Calculations on the etch step (*Ge)2SiF2 + F(g) → (*Ge)SiF3 + *Ge• (F• breaking the Si-Ge back bond, from the Si side; once the site has reacted with 1 F2; Ge in place of three of the site's Si neighbours) on (2×1)-reconstructed Si(100) carrying one F on every dimer atom (surface area of 1.18 nm² per cell) with RPBE//r2SCAN+rVV10 (remark: r2SCAN+rVV10 missed its lab check on barriers; a barrierless path may exist; its electronic state is in doubt; semilocal DFT tends to lower or remove radicals' barriers; the path was followed in a higher electronic state; the saddle covers only a later part of the step; the saddle covers only part of the step) yield a backward reaction barrier of 0.72 eV.

Calculations on the reaction CH3* + H* → CH4(g) (recombinative desorption) at two neighbouring rebonded atoms at a step's foot (Si-CH3 and Ge-H) on stepped Si(001)-(2×1) (rebonded SB steps, otherwise clean) (A = 4.73 nm² per surface cell) with rev-vdW-DF2//r2SCAN+rVV10 (remark: r2SCAN+rVV10 missed its lab check on barriers; its electronic state is in doubt; other bonds change too; the steps were kept buckled, though a level form with spins is lower in some methods) yield a reverse activation barrier measured from the adsorbed final state of 1.42 eV.

With r2SCAN+rVV10, we obtain for an interfacial Si dangling bond (O₂Si back-bonds) at the Si(001)/SiO₂ interface, structural model 2 (0.9 Å into the amorphous SiO2 from interface 1, total charge 0, reaction: Si• + H2 → Si-H + H) (remark: one path at one site in one model; the end is hardly a minimum; the same calculation in HSE06 missed its lab check) an activation energy for the reverse reaction, E_a,r of 0.00 eV and a reaction energy of 0.87 eV.

With ωB97M-V//r2SCAN+rVV10, we obtain for the reaction O-SiMe2(NMe2)* + MeOH → O-SiMe2(OMe)* + HNMe2 (co-reactant's ligand exchange; following O-H* + SiMe2(NMe2)2 → O-SiMe2(NMe2)* + HNMe2; the grafted Si is bonded to one O of the surface) on hydroxylated α-cristobalite SiO₂(101) with 4.9 single silanols per nm² (A = 1.63 nm² per surface cell) (remark: r2SCAN+rVV10 missed its lab check on barriers; a higher saddle may lie on the way; the by-product is still bonded) a reverse activation barrier measured from the adsorbed final state of 0.19 eV.

With DFT-r2SCAN, we obtain for a threefold-coordinated Si atom (C_3≡Si•) near the interface of SiO₂ on polar 4H-SiC faces (0.8 Å into the 4H-SiC from interface 1, the Si face, (0001), of 4H-SiC against SiO2, total charge +1, reaction: Si-H → bare Si + H in a nearby bond) (remark: one path at one site in one model; a route with other bond changes is lower; an end point may not be fully relaxed; the same calculation in HSE06 missed its lab check) an activation energy for the reverse reaction, E_a,r of 0.04 eV.

Calculations on oxygen vacancy near the a-SiO₂/a-InGaZnO₄ interface (model 2) (2.1 Å into the amorphous InGaZnO4 from interface 2, total charge +1, reaction: H in the O vacancy → the vacancy + H on a nearby anion) with DFT-HSE06 (remark: one path at one site in one model; an end point may not be fully relaxed; may include a change elsewhere in the stack; the end differs between HSE06 and r2SCAN; not checked against measurements) yield an activation energy for the reverse reaction, E_a,r of 1.66 eV.

With DFT-HSE06, we obtain for defect-free O site near the all-amorphous interface of Al₂O₃ on InGaZnO₄ (6.6 Å into the amorphous InGaZnO4 from interface 2, total charge +1, reaction: O-H → H on another O, sought towards the channel's middle) (remark: one path at one site in one model; may include a change elsewhere in the stack; the products have a lower arrangement; not checked against measurements) an activation energy for the reverse reaction, E_a,r of 0.70 eV and a reaction energy of 0.67 eV.

Calculations on V_O defect in the interface region of a-Al₂O₃ on a-InGaZn₄O₇ (1.9 Å into the amorphous Al2O3 from interface 1, total charge +2, reaction: H in the O vacancy + H on a nearby anion → the vacancy + H2) with DFT-r2SCAN (remark: one path at one site in one model; not checked against measurements) yield an activation energy for the reverse reaction, E_a,r of 0.51 eV.

Calculations on a Si dangling bond (three Si back bonds) near the interface of HfO₂/SiO₂/Si(001) (0.6 Å into the Si from interface 4, the lower (001) face of Si against SiO2, total charge 0, reaction: Si-H + H2O → Si-OH + H2) with DFT-HSE06 (remark: one path at one site in one model; an end point may not be fully relaxed; more than one step, with one saddle converged; the products have a lower arrangement; not checked against measurements) yield an activation energy for the reverse reaction, E_a,r of 1.71 eV.

Calculations on dangling bond on a silicon atom with two nitrogen and one oxygen nearest neighbors, in the vicinity of the Si₂N₂O/Si(001) interface (3.5 Å into the amorphous Si2N2O from interface 1, total charge 0, reaction: Si• + HCl → Si-Cl + H) with DFT-r2SCAN (remark: one path at one site in one model; an end point may not be fully relaxed; more than one step, with one saddle converged; the products have a lower arrangement; not checked against measurements) yield an activation energy for the reverse reaction, E_a,r of 0.18 eV.

Calculations on V_O defect in the interface region of a-HfO₂ on a-Al₂O₃ (0.9 Å into the amorphous Al2O3 from interface 1, total charge 0, reaction: the O vacancy + H2 → 2 H on its cations) with DFT-r2SCAN (remark: one path at one site in one model; the products have a lower arrangement; not checked against measurements) yield an activation energy for the reverse reaction, E_a,r of 1.24 eV and a reaction energy of -1.10 eV.

With rev-vdW-DF2//r2SCAN+rVV10, we obtain for the reaction SiH3(g) + Cl* → SiH3Cl(g) (abstraction by a radical) at a surface Ge atom on Cl-covered Ge(111) (1.25 nm² cell) (remark: r2SCAN+rVV10 missed its lab check on barriers; its electronic state is in doubt) a reverse activation barrier measured from the adsorbed final state of 1.31 eV and an energetic span of the reaction path, desorption included (largest rise from any state to a later one) of 0.33 eV.

With rev-vdW-DF2//r2SCAN+rVV10, we obtain for the etch step *ZrBr + HBr(g) → *ZrBr-Br + H (on 1 O) (HBr splitting its H-Br bond; once the site has reacted with 1 HBr) on clean m-ZrO₂(1̄11) (surface area of 1.33 nm² per cell) (remark: not checked against measurements; a barrierless path may exist; a higher saddle may lie on the way; other bonds change too; the product isn't quite the equation's; the saddle covers only a later part of the step; the saddle covers only part of the step) a backward reaction barrier of 0.54 eV.

Calculations on the etch step (*N)2SiF2 + HF(g) + NH3(g) → (*N)SiF3 + *NH + NH3(g) (HF breaking the Si-N back bond, with NH3 as the proton's relay; once the site has reacted with 1 HF; the site also has a dative bond to *NH2) on β-Si3N4(0001) with 6.0 OH and 6.0 NH per nm² (1.50 nm² cell) with RPBE//r2SCAN+rVV10 (remark: r2SCAN+rVV10 missed its lab check on barriers; a higher saddle may lie on the way; a lower path may exist; the saddle covers only a later part of the step; the saddle covers only part of the step; the surface is metastable, as it has a lower form) yield an E(TS) − E(adsorbed products) of 1.18 eV.

With r2SCAN+rVV10, we obtain for an N dangling bond (backed by two Si) near the interface of Si3N4 on Si(001) (4.1 Å into the amorphous Si3N4 from interface 2, total charge 0, reaction: N• + H2 → N-H + H) (remark: one path at one site in one model; the H2 is bound to the site; the released atom ends up bonded, not free; a doubtful saddle; no saddle lies above both ends; a carrier stays in the bands, so the reacting atoms have another charge; not checked against measurements) an activation energy for the reverse reaction, E_a,r of 0.82 eV.

Calculations on an N dangling bond (backed by two Si) near the interface of Si3N4 on the polar faces of Al0.25Ga0.75N (2.4 Å into the amorphous Si3N4 from interface 2, the N face, (000-1), of Al0.25Ga0.75N against Si3N4, total charge 0, reaction: N• + H2 → N-H + H) with RPBE (remark: one path at one site in one model; an end point may not be fully relaxed; the end differs between HSE06 and r2SCAN; not checked against measurements) yield an activation energy for the reverse reaction, E_a,r of 0.74 eV and a reaction energy of 0.14 eV.

With RPBE, we obtain for a C dangling bond back-bonded to three Si atoms near the Al₂O₃/4H-SiC(0001) interface (1.0 Å into the 4H-SiC from interface 2, the C face, (000-1), of 4H-SiC against Al2O3, total charge 0, reaction: among the atoms of C• + H2, a step that breaks C-H and Al-H and forms C-H, Al-H and Al-H) (remark: one path at one site in one model; a more direct path may be much lower; an end point may not be fully relaxed; more than one step, with one saddle converged; the same calculation in HSE06 missed its lab check) an activation energy for the reverse reaction, E_a,r of 0.96 eV.

With DFT-HSE06, we obtain for a threefold-coordinated As with a dangling bond, bonded to one As, one Ga and one In, near the interface of Al₂O₃ on the As-terminated In₀.₅Ga₀.₅As(001) surface (1.3 Å into the In0.5Ga0.5As from interface 1, the upper As-terminated (001) face of In0.5Ga0.5As against Al2O3, total charge 0, reaction: As-H + HF → As-F + H2) (remark: one path at one site in one model; an end point may not be fully relaxed; more than one step, with one saddle converged; not checked against measurements) an activation energy for the reverse reaction, E_a,r of 1.19 eV.

Calculations on the etch step *Al + *NH2 + HF(g) → *Al-F + NH3(g) (HF turning NH2 into NH3) on (0001) surface of AlN with 3/4 of the first-layer aluminum atoms bonded to NH₂ and 1/4 to NH₃ (simulation cell of 1.00 nm²) with RPBE//r2SCAN+rVV10 (remark: not checked against measurements; a higher saddle may lie on the way; the polar slab has an unscreened field; the saddle covers only a later part of the step; the saddle covers only part of the step) yield an E(TS) − E(adsorbed products) of 1.11 eV.

Calculations on the etch step *HfBr2 + HBr(g) → *HfBr2-Br + H (on 1 O) (HBr splitting its H-Br bond; once the site has reacted with 2 HBr) on clean surface of amorphous HfO₂ (surface area of 1.19 nm² per cell) with HSE06-D3(BJ)//r2SCAN+rVV10 (remark: not checked against measurements; a barrierless path may exist; a higher saddle may lie on the way; one patch of a glass that a learned potential made; other bonds change too; the product isn't quite the equation's) yield a backward reaction barrier of 1.49 eV.